{"compound": "non-crystalline SiOₓ of composition x = 1.5 (Si44O66 cell)", "system": "one NH3 molecule, static geometry at the minimum-energy site of one simulation cell, centre 2.84 Å from the closest atom of the guest-free glass, closest contact H···O = 2.22 Å", "method": "r²SCAN+rVV10", "remark": "the glass is a bond-switching model", "harmonic wavenumber of the guest with the glass held still (highest mode) [cm-1]": 3560, "harmonic wavenumber of the guest with the glass held still (2nd highest mode) [cm-1]": 3540, "harmonic wavenumber of the guest with the glass held still (3rd highest mode) [cm-1]": 3430, "harmonic wavenumber of the guest with the glass held still (4th highest mode) [cm-1]": 1630, "harmonic wavenumber of the guest with the glass held still (5th highest mode) [cm-1]": 1620, "harmonic wavenumber of the guest with the glass held still (6th highest mode) [cm-1]": 1130}
{"compound": "amorphous Zr2Al2O7", "system": "one Kr atom, at one cell's lowest site, centred 1.96 Å from the nearest atom of the undisturbed glass, closest contact Kr to O 2.68 Å, at rest", "method": "r²SCAN+rVV10", "remark": "a learned potential made the glass; bonds of the glass change", "harmonic wavenumber of the guest with the glass held still (highest mode) [cm-1]": 160, "harmonic wavenumber of the guest with the glass held still (2nd highest mode) [cm-1]": 130, "harmonic wavenumber of the guest with the glass held still (3rd highest mode) [cm-1]": 120}
{"compound": "amorphous phase of GeSe2", "system": "one H2O molecule, static geometry at the minimum-energy site of one simulation cell, centre 2.52 Å from the closest atom of the guest-free glass, closest contact O···Ge = 1.98 Å", "method": "r²SCAN+rVV10", "remark": "a learned potential made the glass; bonds of the glass change", "harmonic wavenumber of the guest with the glass held still (highest mode) [cm-1]": 3120, "harmonic wavenumber of the guest with the glass held still (2nd highest mode) [cm-1]": 2900, "harmonic wavenumber of the guest with the glass held still (3rd highest mode) [cm-1]": 1490, "harmonic wavenumber of the guest with the glass held still (4th highest mode) [cm-1]": 910, "harmonic wavenumber of the guest with the glass held still (5th highest mode) [cm-1]": 820, "harmonic wavenumber of the guest with the glass held still (6th highest mode) [cm-1]": 500}
{"compound": "amorphous SnO2", "system": "one H2 molecule, at one cell's bottleneck, in a ring of 4 Sn and 4 O atoms, centred 1.6 Å from the nearest atom of the undisturbed glass, closest contact H to O 1.79 Å, at the transition state", "method": "r²SCAN+rVV10", "remark": "a learned potential made the glass; for the intact gas, which may also react with the glass", "harmonic wavenumber of the guest with the glass held still (highest mode) [cm-1]": 4120, "harmonic wavenumber of the guest with the glass held still (2nd highest mode) [cm-1]": 1410, "harmonic wavenumber of the guest with the glass held still (3rd highest mode) [cm-1]": 1030, "harmonic wavenumber of the guest with the glass held still (4th highest mode) [cm-1]": 900, "harmonic wavenumber of the guest with the glass held still (5th highest mode) [cm-1]": 370}
{"compound": "boron-doped amorphous silica (4 B per 15 Si, Si30B8O72 supercell)", "system": "one triplet O2 molecule, at one cell's bottleneck, in a ring of 6 Si, 2 B and 8 O atoms, centred 2.05 Å from the nearest atom of the undisturbed glass, closest contact O to O 2.43 Å, at the transition state", "method": "r²SCAN+rVV10", "remark": "the glass is a bond-switching model; the search can miss sites where the gas takes an electron or reacts", "harmonic wavenumber of the guest with the glass held still (highest mode) [cm-1]": 1620, "harmonic wavenumber of the guest with the glass held still (2nd highest mode) [cm-1]": 300, "harmonic wavenumber of the guest with the glass held still (3rd highest mode) [cm-1]": 250, "harmonic wavenumber of the guest with the glass held still (4th highest mode) [cm-1]": 160, "harmonic wavenumber of the guest with the glass held still (5th highest mode) [cm-1]": 120}